DFT results

PBEsol gives InGa2AlO6 [#148] a C13 of 79.92 GPa, a C33 of 264.6 GPa, a C44 of 66.20 GPa, a ν_VRH of 0.278, a polycrystalline longitudinal sound velocity of 7.106 km/s and a S-wave velocity of the polycrystalline material of 3.941 km/s. r²SCAN gives SrMgZn [#187] a C13 of 21.07 GPa, a C33 of 29.47 GPa, a C44 of 18.35 GPa, a ν_VRH of 0.306, a polycrystalline longitudinal sound velocity of 3.668 km/s and a S-wave velocity of the polycrystalline material of 1.940 km/s. PBEsol predicts that ordered ZrIn0.5Al0.5 [#123] has a C13 of 73.18 GPa, a C33 of 170.7 GPa, a C44 of 83.86 GPa, a ν_VRH of 0.281, a polycrystalline longitudinal sound velocity of 5.164 km/s and a S-wave velocity of the polycrystalline material of 2.850 km/s. PBEsol predicts that Sc2Zn [#139] has a C13 of 55.86 GPa, a C33 of 96.32 GPa, a C44 of 62.10 GPa, a ν_VRH of 0.251, a polycrystalline longitudinal sound velocity of 5.415 km/s and a S-wave velocity of the polycrystalline material of 3.125 km/s.